Relaxed structures from a DFT study of these cases:
- Zr in place of one Ti atom 1.3 Å below the Al-terminated γ-TiAl(110) surface; indices of the four-atom cell
- Zr in place of one Ti atom 4.2 Å below the Al-terminated γ-TiAl(110) surface; indices of the four-atom cell

They can include metastable forms, forms that only their symmetry keeps from distorting, and reference structures, such as a clean host or a free molecule. Many lattices were held, and may come from another functional. Learned potentials proposed many of the starting structures, and made any amorphous part.

A slab (30 Al, 23 Ti and 1 Zr atoms), relaxed in rev-vdW-DF2 with the first 18 atoms held:
54
Lattice="8.5959 0 0 -2.7507 7.9604 0 0 0 24.7" pbc="T T F"
Al 4.298 0 5.5
Al -0.459 1.327 5.5
Al 3.381 2.654 5.5
Al -1.375 3.98 5.5
Al 2.464 5.307 5.5
Al -2.292 6.634 5.5
Ti 1.92 0.663 6.904
Ti 5.759 1.99 6.904
Ti 1.003 3.317 6.904
Ti 4.842 4.644 6.904
Ti 0.086 5.97 6.904
Ti 3.925 7.297 6.904
Al 4.298 0 8.307
Al -0.459 1.327 8.307
Al 3.381 2.654 8.307
Al -1.375 3.98 8.307
Al 2.464 5.307 8.307
Al -2.292 6.634 8.307
Ti 1.921 0.665 9.73
Ti 5.756 1.989 9.727
Ti 1.003 3.317 9.719
Ti 4.846 4.645 9.726
Ti 0.084 5.97 9.73
Ti 3.925 7.297 9.727
Al -0.454 1.327 11.113
Al 3.378 2.652 11.115
Al -1.373 3.983 11.115
Al 2.458 5.309 11.113
Al -2.287 6.637 11.12
Al 1.541 7.959 11.119
Ti 1.921 0.664 12.528
Ti 5.758 1.99 12.494
Ti 1.002 3.318 12.483
Ti 4.841 4.647 12.495
Ti 0.083 5.972 12.528
Ti 3.925 7.298 12.495
Al 4.298 0.007 13.935
Al 8.141 1.312 13.915
Al 3.394 2.638 13.919
Al 7.205 3.999 13.919
Al 2.459 5.325 13.915
Al 6.301 6.63 13.936
Ti 5.803 2.002 15.307
Ti 4.795 4.637 15.307
Ti 3.924 7.299 15.303
Ti 1.926 0.625 15.419
Ti 0.077 6.014 15.419
Zr 1.001 3.319 15.469
Al 4.358 0.031 16.67
Al 8.058 1.249 16.716
Al 3.5 2.641 16.709
Al 7.098 3.998 16.709
Al 2.54 5.389 16.716
Al 6.242 6.609 16.671

A slab (30 Al, 23 Ti and 1 Zr atoms), relaxed in rev-vdW-DF2 with the first 18 atoms held:
54
Lattice="8.5959 0 0 -2.7507 7.9604 0 0 0 24.7" pbc="T T F"
Al 4.298 0 5.5
Al -0.459 1.327 5.5
Al 3.381 2.654 5.5
Al -1.375 3.98 5.5
Al 2.464 5.307 5.5
Al -2.292 6.634 5.5
Ti 1.92 0.663 6.904
Ti 5.759 1.99 6.904
Ti 1.003 3.317 6.904
Ti 4.842 4.644 6.904
Ti 0.086 5.97 6.904
Ti 3.925 7.297 6.904
Al 4.298 0 8.307
Al -0.459 1.327 8.307
Al 3.381 2.654 8.307
Al -1.375 3.98 8.307
Al 2.464 5.307 8.307
Al -2.292 6.634 8.307
Ti 1.92 0.663 9.729
Ti 5.759 1.99 9.692
Ti 1.001 3.318 9.729
Ti 4.84 4.644 9.745
Ti 0.086 5.971 9.729
Ti 3.927 7.298 9.744
Al -0.429 1.309 11.112
Al 3.348 2.675 11.112
Al -1.367 4.012 11.106
Al 2.45 5.3 11.133
Al -2.281 6.645 11.133
Al 1.536 7.932 11.106
Ti 1.959 0.679 12.535
Zr 5.756 1.994 12.548
Ti 0.959 3.31 12.535
Ti 4.836 4.692 12.535
Ti 0.084 5.974 12.533
Ti 3.928 7.258 12.535
Al -0.427 1.315 13.989
Al 3.344 2.676 13.989
Al -1.365 4.017 13.995
Al 2.448 5.304 13.962
Al -2.282 6.649 13.963
Al 1.531 7.935 13.995
Ti 1.913 0.668 15.409
Ti 1.002 3.328 15.409
Ti 4.837 4.646 15.39
Ti 0.082 5.979 15.407
Ti 3.923 7.312 15.391
Ti 5.755 1.999 15.46
Al 4.29 0.001 16.731
Al -0.454 1.333 16.729
Al 3.367 2.665 16.73
Al -1.376 3.998 16.731
Al 2.462 5.318 16.71
Al 6.296 6.641 16.71
